Crystal  Space group  Theory  Result  experimental value
Sr2Pt2Ge  Fdd2, no. 43  r2SCAN meta-GGA  spectral extent of optical hyperbolicity 0.00 eV; average interband ε₂ between 800 and 2500 nm 31  -
Y4SbAs2P  P2/m, no. 10  r2SCAN+rVV10  imaginary part of the interband dielectric function at 0.5 eV 4.6; imaginary part of the interband dielectric function at 0.75 eV 1.8; imaginary part of the interband dielectric function at 1 eV 7.4; imaginary part of the interband dielectric function at 1.25 eV 12; imaginary part of the interband dielectric function at 1.5 eV 13; imaginary part of the interband dielectric function at 2 eV 10  -
W4Al11  P-1, no. 2  r2SCAN meta-GGA  resistivity–mean free path product along the worst axis 52.0 ×10⁻¹⁶ Ω m²  -
Ca6P3O  Cmc21, no. 36  r2SCAN+rVV10  resistivity–mean free path product along the worst axis 112 ×10⁻¹⁶ Ω m²; degree of spin polarization of the current 57 %  -
Ta6MnRu  I4/mmm  r2SCAN meta-GGA  imaginary part of the interband dielectric function at 0.5 eV 41; imaginary part of the interband dielectric function at 0.75 eV 43; imaginary part of the interband dielectric function at 1 eV 31; imaginary part of the interband dielectric function at 1.25 eV 32; imaginary part of the interband dielectric function at 1.5 eV 31; imaginary part of the interband dielectric function at 2 eV 23  -
Cd3CoCl8  R-3m, no. 166  r2SCAN+U+rVV10  electron effective mass m* 47.00 m₀  -
SrCo2Zn3  P6/mmm  r2SCAN meta-GGA  resistivity–mean free path product along the worst axis 59.7 ×10⁻¹⁶ Ω m²  -
Sc2InPuO8  Cmmm, no. 65  r2SCAN+U  number of electrons in occupied 3d states per Sc atom 1.1; occupied Sc 3d band center relative to the valence band maximum -2.36 eV; number of electrons in occupied 5s states per In atom 0.5; occupied In 5s band center relative to the valence band maximum -4.87 eV; number of electrons in occupied 5p states per In atom 0.7; occupied In 5p band center relative to the valence band maximum -3.08 eV  -
Zn6InGa6  Immm, no. 71  r2SCAN meta-GGA  real permittivity ε′ at 633 nm -49; imaginary part of the relative permittivity at 633 nm 26  -
MgTi2V  P4/mmm, no. 123  r2SCAN meta-GGA  number of electrons in occupied 3d states per Ti atom 3.0; normalized first moment of the occupied Ti 3d projected density of states about EF -1.38 eV; number of electrons in occupied 3d states per V atom 4.0; normalized first moment of the occupied V 3d projected density of states about EF -1.51 eV  -
Zr2Ni3Ge  P63/mmc, no. 194  r2SCAN meta-GGA  imaginary part of the interband dielectric function at 0.5 eV 82; imaginary part of the interband dielectric function at 0.75 eV 56; imaginary part of the interband dielectric function at 1 eV 50; imaginary part of the interband dielectric function at 1.25 eV 29; imaginary part of the interband dielectric function at 1.5 eV 31; imaginary part of the interband dielectric function at 2 eV 25  -
cubic barium titanate  Pm-3m, no. 221  r2SCAN meta-GGA  E_above_hull 9 meV/atom; cohesive energy 6.45 eV/atom; mass per unit volume 6.08 g/cm^3  density = 6 g/cm³ (cubic perovskite, approximate)
Ir3CuGa4  I4/mmm  r2SCAN meta-GGA  calculated E_gap with SO coupling 0.00 eV  -
SrCoGa2  Cmcm  r2SCAN meta-GGA  average Sr Bader charge 1.33 e; average Co Bader charge -0.53 e; average Ga Bader charge -0.40 e  -
LiPa2PuS4  P2/m, no. 10  r2SCAN meta-GGA  atomic volume 21 A^3/atom  -
CsLiPbBr4  P21/m, no. 11  r2SCAN+rVV10  occupied Br 4p band center relative to the valence band maximum -1.32 eV  -
Pt2GeSi  Pmc21  r2SCAN meta-GGA  imaginary part of the interband dielectric function at 3 eV 18; imaginary part of the interband dielectric function at 5 eV 11  -
VMoCr2  Fm-3m, no. 225  r2SCAN meta-GGA  CIELAB lightness L* 82; CIELAB a* (+ red, − green) -3; color parameter b* 0.00; CIELAB chroma 3  -
C12H11FO4S  P-1  r2SCAN+rVV10  EFG Vzz (S) -20.1 ×10²¹ V/m²; ηQ(S) 0.23; magnitude of the S quadrupole coupling constant 33.7 MHz; frequency of the uppermost S NQR line 17.0 MHz; EFG Vzz (F) 27.5 ×10²¹ V/m²; ηQ(F) 0.16  -
CaScIn2  P4/mmm, no. 123  r2SCAN meta-GGA  free-carrier plasma frequency 4.22 eV; rms electron group velocity at EF 7.65 ×10⁵ m/s; λ × ρ0 22.7 ×10⁻¹⁶ Ω m²; min. plasma freq. 2.89 eV; largest principal plasma frequency 4.74 eV; product of bulk resistivity and mean free path (ρ0λ) along the optimal axis 18.6 ×10⁻¹⁶ Ω m²  -
CaPu2I6  C2/m, no. 12  r2SCAN+rVV10  average Ca Bader charge 1.50 e; average Pu Bader charge 1.42 e; average I Bader charge -0.72 e  -
La2Au3ZnSi4  P-4m2  r2SCAN meta-GGA  position of the reflectivity dip 660 nm; reflectance at the dip 49 %  -
Fr2AuCl5  I4mm, no. 107  r2SCAN+rVV10  atomic volume 34 A^3/atom  -
Sc2PtSi3  Fmmm  r2SCAN meta-GGA  elastic stiffness constant C44 77.6 GPa; elastic stiffness constant C55 51.7 GPa; elastic stiffness constant C66 47.1 GPa  -
KCuHgF6  P312  r2SCAN meta-GGA  average K Bader charge 0.92 e; average Cu Bader charge 1.75 e; average Hg Bader charge 1.34 e; average F Bader charge -0.67 e  -
Ag12ZnSn3  P4/mmm  r2SCAN meta-GGA  bare Drude plasma energy 7.05 eV; minimum Drude plasma frequency over polarization directions 6.54 eV; plasmonic FOM (−Re ε/Im ε) at 633 nm 2.7; solar absorptance of an opaque sample 19 %; light transmittance τv of a 10 nm layer 41 %; spectral extent of optical hyperbolicity 0.00 eV  -
Sc6Zn2CN  Fm-3m, no. 225  r2SCAN meta-GGA  Sc–N nearest-neighbor distance 2.22 Å; Sc–C nearest-neighbor distance 2.23 Å; Sc–Zn nearest-neighbor distance 3.14 Å  -
K2VPN4  I-4, no. 82  r2SCAN meta-GGA  average K Bader charge 0.83 e; average V Bader charge 2.03 e; average P Bader charge 3.60 e; average N Bader charge -1.82 e  -
BiRuO4  Pc, no. 7  r2SCAN meta-GGA  electron effective mass m* 2.10 m₀  -
Na3Sr2TaO6  C2/m  r2SCAN meta-GGA  Ta–O nearest-neighbor distance 2.02 Å; Na–O nearest-neighbor distance 2.34 Å; Sr–O nearest-neighbor distance 2.47 Å  -
Pd6CuGa  P4/mmm  r2SCAN meta-GGA  number of electrons in occupied 4p states per Ga atom 2.0; normalized first moment of the occupied Ga 4p projected density of states about EF -3.88 eV  -
CaCu8In3  R3m, no. 160  r2SCAN meta-GGA  avg. Bader vol. (Ca) 12.1 Å^3; avg. Bader vol. (Cu) 14.0 Å^3; avg. Bader vol. (In) 19.0 Å^3  -